Computed values

At the harmonic transition-state theory on r2SCAN+rVV10//rev-vdW-DF2 level, CH3OH* → CH3* + OH* on Ru(0001) precovered with 5.9 O atoms/nm² (1.02 nm² cell) (remark: the same calculation in rev-vdW-DF2 missed its lab check on clean surfaces' barriers) shows a log10 of the forward rate constant in s⁻¹ (200 °C) of -8.0, a log10 of the forward rate constant in s⁻¹ (300 °C) of -4.3, a log10 of the forward rate constant in s⁻¹ (400 °C) of -1.7, a log10 of the backward rate constant in s⁻¹ (300 °C, per site at unit coverages) of -5.0 and a log10 of the reaction probability per collision from the gas (300 °C, if the layer doesn't block it) of -10.9.

At the harmonic transition-state theory on r2SCAN+rVV10//rev-vdW-DF2 level, CH3C(CH3)NCCH3* dissociating to CH3C(CH2)NCCH3* + H* on Al/Cu-terminated θ-CuAl2(101) (remark: the same calculation in rev-vdW-DF2 missed its lab check on barriers) shows a log10 of the forward rate constant in s⁻¹ (200 °C) of 5.7, a log10 of the forward rate constant in s⁻¹ (300 °C) of 6.9, a log10 of the forward rate constant in s⁻¹ (400 °C) of 7.8 and a log10 of the backward rate constant in s⁻¹ (300 °C, per site at unit coverages) of 4.7.

At the harmonic transition-state theory on r2SCAN+rVV10//rev-vdW-DF2 level, CO loss from adsorbed Ir(hfac)(CO)2, Ir(hfac)(CO)2* → Ir(hfac)(CO)* + CO*, on Ir(211) at an O precoverage of 7.7 nm⁻² (1.82 nm² cell, hfac: hexafluoroacetylacetonate) (remark: the same calculation in rev-vdW-DF2 missed its lab check on clean surfaces' barriers; the barrier may be far too high, as the path may not begin at the reactant's lowest pose; may be too fast, as any rise to the separated fragments isn't counted) shows a log10 of the forward rate constant in s⁻¹ (200 °C) of 6.4, a log10 of the forward rate constant in s⁻¹ (300 °C) of 7.6, a log10 of the forward rate constant in s⁻¹ (400 °C) of 8.5 and a log10 of the reaction probability per collision from the gas (300 °C, if the layer doesn't block it) of 0.0.

At the harmonic transition-state theory on RPBE//rev-vdW-DF2 level, the reaction Rh(CH3C(O)CHC(CH2)O)(CO)2* → Rh(CO)2* + CH3C(O)CHC(CH2)O* on Rh(100) shows a log10 of the forward rate constant in s⁻¹ (200 °C) of 9.3, a log10 of the forward rate constant in s⁻¹ (300 °C) of 10.0, a log10 of the forward rate constant in s⁻¹ (400 °C) of 10.5 and a log10 of the backward rate constant in s⁻¹ (300 °C, per site at unit coverages) of 8.6.

According to harmonic transition-state theory on r2SCAN+rVV10//rev-vdW-DF2, MoOF4* → MoOF3* + F* on Mo(110) precovered with 10.7 H/nm² (1.12 nm² cell) (remark: the same calculation in rev-vdW-DF2 missed its lab check on clean surfaces' barriers; the saddle is mainly another motion than the bond's breaking; may be too fast, as any rise to the separated fragments isn't counted) has a log10 of the forward rate constant in s⁻¹ (200 °C) of 8.7, a log10 of the forward rate constant in s⁻¹ (300 °C) of 9.5, a log10 of the forward rate constant in s⁻¹ (400 °C) of 10.1 and a log10 of the reaction probability per collision from the gas (300 °C, if the layer doesn't block it) of 0.0.